* bare W(110), tetrakis(dimethylamido)hafnium adsorbed on a full inhibitor layer of bis(dimethylamino)dimethylsilane (bound by SiMe2(NMe2)2 → SiC4H12N* + C2H6N*; 1.3 per nm²), less one molecule per cell,, 1.48 nm² cell, gas at 10 Pa: transition-state theory on rev-vdW-DF2//r2SCAN+rVV10 (remark: not checked against measurements; with estimated vibrations) common logarithm of the fraction of sites occupied by the intact molecule at equilibrium at 250 °C, disregarding reactions -0.3
* amorphous InGaZnO4 of low density (5.24 g/cm³), In atom (bonded to 6 O; 3.11 Å from the defect) at interstitial H (charge -1; as H on metal; nearest metals Zn at 1.6 Å, Zn at 1.7 Å, Ga at 3.0 Å, In at 3.1 Å and Zn at 3.1 Å): HSE06 on r2SCAN geometries (remark: such values missed their lab check, which had only other elements; a learned potential made the glass; usually not the lowest form at this charge; includes a lasting rearrangement of the glass; the sign means little, as η is near 1) quadrupole coupling constant C_Q of ¹¹⁵In 222 MHz
* gamma-InSe (R3m), B on Se's site, on the 3a site with 3 In neighbours at a mean 2.65 Å: HSE06 most positive stable charge state 0.00 e, q_min (lowest stable charge state) -1 e
* H-transfer step from adsorbed CH3NC(CH3)O to the Rh(111) surface, CH3NC(CH3)O* → CH3C(O)NCH2* + H*: harmonic transition-state theory on optB88-vdW//rev-vdW-DF2 (remark: the same calculation in rev-vdW-DF2 missed its lab check on barriers) base-10 logarithm of the forward reaction rate constant in s⁻¹ at 200 °C 5.6, base-10 logarithm of the forward reaction rate constant in s⁻¹ at 300 °C 6.8, base-10 logarithm of the forward reaction rate constant in s⁻¹ at 400 °C 7.6, log₁₀(k_−1/s⁻¹), reverse step, per site with θ = 1 for each reacting adsorbate, T = 300 °C 6.0
* interstitial H in amorphous In-Zn oxide (In:Zn = 5:1), charge +1, as a hydroxyl whose O is bonded to In at 2.27 Å, In at 2.39 Å, In at 2.43 Å, with the next O 2.01 Å from H: r2SCAN (remark: a learned potential made the glass; this method's wavenumbers just missed their lab check) ω(O-H), harmonic stretch 3527 cm-1, bond length d(O-H) 0.976 angstrom, H Bader charge 0.57 e
* oxygen vacancy with incorporated nitrogen near the interface between amorphous HfO2 and the amorphous InGaZn4O7 beneath it, 1.8 Å from interface 1 on the amorphous InGaZn4O7 side: HISS (remark: one site in one model; a lower structure may be missing; includes a wider rearrangement of the stack; not checked against measurements) N binding energy at fixed charge state q = +2 (free-atom reference, positive = bound) 1.77 eV, Eb(N) at EF = EV of a-InGaZn4O7 (vs. free N atom, Eb > 0 means bound) 6.78 eV, binding energy Eb referenced to an isolated N atom, positive for a bound state, for the Fermi level at the middle of the amorphous InGaZn4O7 band gap 3.38 eV
* 4H-SiC (#186), substitutional hafnium impurity at the carbon site (Hf_C), 4H polytype, C(h) site, neutral, Hf relaxed off-site into an interstitial-vacancy-like configuration, directionally averaged: PBEsol (partly with r2SCAN force constants) + T-matrix and Boltzmann transport (remark: the same calculation in r2SCAN missed its lab check; from a small supercell, whose images affect the defect strongly; rough, as it relaxed to another structure than r2SCAN's; that move may be an artifact of one k-point; rough, as its distortion may be an artifact of one k-point) 300 K lattice thermal conductivity at a defect density of 1E17 cm-3 417 W m⁻¹ K⁻¹, lattice thermal conductivity κL (300 K, 1e18 defects/cm³) 367 W m⁻¹ K⁻¹, lattice thermal conductivity κl (300 K, 1e19 defects/cm³) 221 W m⁻¹ K⁻¹, κph (T = 300 K, N_def = 1 × 10²⁰ cm⁻³) 77.0 W m⁻¹ K⁻¹
* (1,3-cyclohexadiene)(methylcyclopentadienyl)iridium adsorbed on hydroxylated α-Al2O3(0001), with 15.3 bridging OH per nm², coverage 0.73 per nm², intact: ωB97M-V//r2SCAN+rVV10 (remark: not checked against measurements) adsorption energy (negative if bound) -0.98 eV
* gaseous TiCl2(NH2), name: amidodichlorotitanium: ωB97M-V//ωB97X-D3(BJ) ΔE for cation relaxation from the neutral equilibrium structure -0.27 eV, energy change of the anion on relaxation from the neutral geometry -0.43 eV
* gas-phase dissociative electron attachment e⁻ + C5Me5 → C10H14⁻ (SMILES C=C1C(C)=C(C)C(C)=C1C) + H, parent molecule: pentamethylcyclopentadienyl radical: r2SCAN-D4//ωB97X-D3(BJ) (remark: not checked against measurements) thermochemical onset at 0 K 1.96 eV
* conversion of [Hf(OH)2(H2O)6]²⁺ to [HfF(OH)(H2O)5]²⁺ in water with uptake of one HF and loss of 2 H2O: PBE0-D3(BJ)/SMD//B3LYP-D4 with 12 explicit outer waters (remark: not checked against measurements, and ωB97M-V/SMD's mean absolute error on binding constants is 1.8 log units) log Keq at 25 °C 11.2
* OH/NH-terminated β-Si3N4(0001) (6.0 OH/nm², 6.0 NH/nm²), etch step (*N)2(*NH)Si(OH) + HF(g) → (*N)2(*NH)SiF + H2O(g) (HF replacing OH, with a neighbouring group of the surface as the proton's relay), A_cell = 1.50 nm²: HSE06-D3(BJ)//r2SCAN+rVV10 with a ωB97M-V cluster correction (remark: r2SCAN+rVV10 missed its lab check on barriers; a higher saddle may lie on the way; the saddle covers only a later part of the step; the saddle covers only part of the step; the surface is metastable, as it has a lower form) reverse barrier height measured from the adsorbed product state 2.16 eV
* Si–Si scission by HF(aq) at SiH(OH)-Si in a Si(100) cluster model (edge site, H-terminated Si10 cage), 3 additional explicit H₂O, etchant at 1 mol L⁻¹, associative reaction path: LC-ωPBE-D3(BJ)/SMD//B3LYP-D4 (remark: this method missed its lab check; the change with temperature is unreliable) common logarithm of the transition-state theory (TST) rate per bond per second in 1 molar etchant at 80 °C -1.9
* one Sb atom on free-standing graphene with a Stone-Wales defect, at the transition state for passing through: r2SCAN+rVV10 out-of-plane distance from the centre plane of the sheet 0.13 angstrom, net Bader charge of Sb 1.67 e, local magnetic moment on the Sb atom from Hirshfeld partitioning 0.36 μB, net spin magnetization 1 μB, d_min(Sb–C) 2.01 angstrom, energy required to deform the sheet 11.02 eV
* reaction NbCp2* + H* → Nb(Cp)* + CpH* on Si-terminated NbSi2(10-12): r2SCAN+rVV10//rev-vdW-DF2 (remark: the same calculation in rev-vdW-DF2 missed its lab check; a lower path, on which other bonds change too, may exist; the barrier may be far too high, as the path may not begin at the reactant's lowest pose; only an estimate, as no saddle converged) reaction barrier referenced to the separately adsorbed reactants 1.74 eV
* ZrB2 (#191), AlB2-type, (0001)[1-100] shear, other stress components relaxed: r2SCAN bond distance r_Zr–B (bond with the largest elongation, shear strain 17.5%) 2.824 angstrom, bond distance r_Zr–B (bond with the largest elongation, shear strain 21%) 2.887 angstrom